Computed values

| Compound | Space group | Case | Theory | Result |
|---|---|---|---|---|
| Na8PdBi7Sb2 | Pmma | wavelength: 633, thickness: 10 | r²SCAN+rVV10 | a* (CIE 1976 L*a*b*) -2; CIE 1976 colour parameter b* 0.00; C*_ab 2; total solar absorptance of a smooth, flat surface 34 %; daylight transmittance at a film thickness of 10 nm 50 %; bandwidth of hyperbolic dispersion 1.53 eV |
| Li₂Mg₅Hf₁₀N₁₆ | R3̄m, rhombohedral | wavelength: 633, thickness: 10 | r²SCAN | a* (CIE 1976 L*a*b*) 0.00; CIE 1976 colour parameter b* 25; C*_ab 25; total solar absorptance of a smooth, flat surface 58 %; daylight transmittance at a film thickness of 10 nm 81 %; bandwidth of hyperbolic dispersion 0.81 eV |
| HfTa8 | I4/mmm | - | r²SCAN | a* (CIE 1976 L*a*b*) 14; CIE 1976 colour parameter b* 1; minimum plasma energy over polarizations 4.38 eV; R(633 nm) 58 % |
| Li2Mg4Hf9N14 | P-3m1 | wavelength: 633, thickness: 10 | r²SCAN | a* (CIE 1976 L*a*b*) 36; CIE 1976 colour parameter b* 1; C*_ab 36; total solar absorptance of a smooth, flat surface 47 %; daylight transmittance at a film thickness of 10 nm 94 %; bandwidth of hyperbolic dispersion 0.25 eV |